bare Ta(110), ordered monolayer of the thiol C6H6S (R-SH → RS* + ½ H2, R = phenyl), 4.35 molecules per nm², 2 per cell / BEEF-vdW on rev-vdW-DF2 geometries (remark: this kind of calculation missed its lab check; such changes were mostly too negative) / coating-induced work function change: -2.01 eV
(110) face of bare tungsten, ordered monolayer of the phosphonic acid C4H11O3P (R-PO(OH)2 → RPO3* + H2, R = butyl), molecules packed at 4.04 per nm², 2 to a cell / BEEF-vdW on rev-vdW-DF2 geometries (remark: this kind of calculation missed its lab check; such changes were mostly too negative) / coating-induced work function change: -1.59 eV
(111) face of bare gold, ordered monolayer of the thiol C10H5F17S (R-SH → RS* + ½ H2, R = 1H,1H,2H,2H-perfluorodecyl), molecules packed at 2.29 per nm², 1 to a cell / optB88-vdW on rev-vdW-DF2 geometries (remark: this kind of calculation missed its lab check; without the metal adatoms that real thiolates bind; such changes were mostly too negative; noisy by about 0.05 eV; without the herringbone reconstruction) / coating-induced work function change: -0.19 eV
(110) face of bare molybdenum, ordered monolayer of the phosphonic acid C6H7O3P (R-PO(OH)2 → RPO3H* + ½ H2, R = phenyl), molecules packed at 4.09 per nm², 2 to a cell / rev-vdW-DF2 (remark: this kind of calculation missed its lab check; such changes were mostly too negative) / coating-induced work function change: -2.67 eV
clean monoclinic HfO₂(001), ordered monolayer of the alcohol C8H18O (R-OH → RO* + H*, R = octyl, H* on a surface anion), molecules packed at 2.53 per nm², 2 to a cell / rev-vdW-DF2 (remark: this kind of calculation missed its lab check; such changes were mostly too negative) / ΔΦ (vacuum level shift, no band bending): -1.04 eV
(111) face of bare copper, ordered monolayer of the phosphonic acid C12H27O3P (R-PO(OH)2 → RPO3* + H2, R = dodecyl), molecules packed at 3.64 per nm², 1 to a cell / r2SCAN+rVV10 on rev-vdW-DF2 geometries (remark: this kind of calculation missed its lab check; such changes were mostly too negative) / coating-induced work function change: -0.71 eV
bare monoclinic WO3(001), ordered monolayer of the phosphonic acid C11H25O3P (R-PO(OH)2 → RPO3H* + H*, R = undecyl, H* on a surface anion), 3.69 molecules per nm², 2 per cell / rev-vdW-DF2 (remark: this kind of calculation missed its lab check; such changes were mostly too negative; protons moved, so the layer isn't quite the equation's product) / ΔΦ (vacuum level shift, no band bending): -1.76 eV
bare TiN(100), ordered monolayer of the thiol C4H10S (R-SH → RS* + ½ H2, R = butyl), 3.2 molecules per nm², 2 per cell / optB88-vdW on rev-vdW-DF2 geometries (remark: this kind of calculation missed its lab check; such changes were mostly too negative; noisy by about 0.05 eV) / coating-induced work function change: 0.81 eV
bare Cu2O(111), ordered monolayer of the phosphonic acid C11H25O4P (R-PO(OH)2 → RPO3H* + H*, R = 11-hydroxyundecyl, H* on a surface anion), 3.23 molecules per nm², 1 per cell / r2SCAN+rVV10 on rev-vdW-DF2 geometries (remark: this kind of calculation missed its lab check; such changes were mostly too negative; a non-stoichiometric surface may be more stable; includes a rearrangement of the surface) / ΔΦ (vacuum level shift, no band bending): -0.85 eV
(111) face of bare silver, ordered monolayer of the phosphonic acid C8H19O3P (R-PO(OH)2 → RPO3H* + ½ H2, R = octyl), molecules packed at 3.47 per nm², 1 to a cell / optB88-vdW on rev-vdW-DF2 geometries (remark: this kind of calculation missed its lab check; such changes were mostly too negative; noisy by about 0.05 eV) / coating-induced work function change: -0.58 eV
(0001) face of bare ruthenium, ordered monolayer of the phosphonic acid C4H11O3P (R-PO(OH)2 → RPO3H* + ½ H2, R = butyl), molecules packed at 3.97 per nm², 1 to a cell / optB88-vdW on rev-vdW-DF2 geometries (remark: this kind of calculation missed its lab check; such changes were mostly too negative; noisy by about 0.05 eV) / coating-induced work function change: -2.49 eV
clean monoclinic ZrO₂(1̄11), ordered monolayer of the phosphonic acid C2H7O3P (R-PO(OH)2 → RPO3H* + H*, R = ethyl, H* on a surface anion), molecules packed at 2.25 per nm², 1 to a cell / optB88-vdW on rev-vdW-DF2 geometries (remark: this kind of calculation missed its lab check; such changes were mostly too negative; protons moved, so the layer isn't quite the equation's product) / ΔΦ (vacuum level shift, no band bending): -1.18 eV
bare anatase TiO₂(101) slab, ordered monolayer of the thiol C12H23F3S (R-SH → RS* + H*, R = 12,12,12-trifluorododecyl, H* on a surface anion), molecules packed at 3.45 per nm², 2 to a cell / r2SCAN+rVV10 on rev-vdW-DF2 geometries (remark: this kind of calculation missed its lab check; such changes were mostly too negative; protons moved, so the layer isn't quite the equation's product) / ΔΦ (vacuum level shift, no band bending): -0.39 eV
bare α-Al2O3(0001), ordered monolayer of the sulfonic acid C8H18O3S (R-SO3H → RSO3* + H*, R = octyl, H* on a surface anion), 2.56 molecules per nm², 1 per cell / optB88-vdW on rev-vdW-DF2 geometries (remark: this kind of calculation missed its lab check; such changes were mostly too negative) / ΔΦ (vacuum level shift, no band bending): -0.32 eV
bare wurtzite ZnO(10-10), ordered monolayer of the phosphonic acid C4H11O3P (R-PO(OH)2 → RPO3H* + H*, R = butyl, H* on a surface anion), molecules packed at 3.98 per nm², 2 to a cell / rev-vdW-DF2 (remark: this kind of calculation missed its lab check; such changes were mostly too negative; a proton has passed between the heads, so the equation gives their average form) / ΔΦ (vacuum level shift, no band bending): -0.30 eV
2×1 reconstruction of Si(100) with one H at each end of every dimer, ordered monolayer of the alkene C14H28 (Si-H* + R-CH=CH2 → Si-CH2CH2R*, R = dodecyl), molecules packed at 3.38 per nm², 2 to a cell / r2SCAN+rVV10 on rev-vdW-DF2 geometries (remark: this kind of calculation missed its lab check; such changes were mostly too negative) / ΔΦ (vacuum level shift, no band bending): -0.71 eV